First-principles data

At the HSE06 level, a germanium-for-lead substitution (site 3 of 3) in Pb5Sn3Te8 (Cmmm, No. 65) (1 in 10) (remark: doubtful: the cells may differ in a second way, such as a distortion that only some of them made, so their differences needn't come from the stated change) shows a substitution energy of 0.97 eV.

According to r²SCAN+D3(BJ), AsGa6In2Se7 (P1, No. 1) (far pair) has a lattice constant a of 7.703 Å, a lattice constant b of 7.737 Å, a lattice constant c of 16.23 Å and a shortest distance between the two As atoms of 6.281 Å.

At the rVV10 level, an iridium-for-selenium substitution (site 1 of 2) in gamma-gallium(II) selenide (R3m, No. 160) (1 in 14) shows a substitution energy of 2.90 eV.

According to r2SCAN, the neutral cesium vacancy (site 1 of 2) in CsF4Fe (P4/nmm, No. 129) (24-atom cell) (remark: not the ground state) has a mean outward shift of the defect site's first shell of neighbours of 0.079 Å and a largest shift of a host atom of 0.107 Å.

At the r2SCAN level, CaCu3S3 (R-3, No. 148) shows a lattice constant a of 6.611 Å and a lattice constant c of 19.83 Å.

At the PBEsol level, In substituting for Ag in Zr2Ag (I4/mmm) (11.1% In) shows a lattice constant a of 3.182 Å, a lattice constant c of 12.22 Å, a mean distance from the doped site to its 12 nearest neighbours of 3.056 Å and a change in volume per atom of 0.633 %.

At the PBEsol level, Cr2O8Sr3 (C2, No. 5) shows a density of states within about 0.4 eV of the Fermi level of 0.382 states/eV per atom, a spin polarisation near the Fermi level of 97.91 % and a largest spin moment on one atom of 0.766 μB.

At the MS0 level, PrFe2Si2 (I4/mmm) shows a net moment of 0.69 μB per atom.

According to HSEsol, a gold-for-ruthenium substitution in AgCRuSc2 (P4/mmm, No. 123) (1 in 6) has a density of states within about 0.4 eV of the Fermi level of 0.337 states/eV per atom.

According to PET-OMAD-S (machine-learned potential), neutral boron in an interstitial position in AuIrV6 (Pm-3, No. 200) (32-atom cell, from the pure elements) has a defect formation energy of 1.69 eV.

According to HSE06, As3Fe2Zr4 (Amm2, No. 38) (remark: doubtful) has an energy of formation of -0.87 eV per atom.

According to r2SCAN, AuCu2Pt9 (P4/mmm, No. 123) has a density of states within about 0.4 eV of the Fermi level of 0.830 states/eV per atom.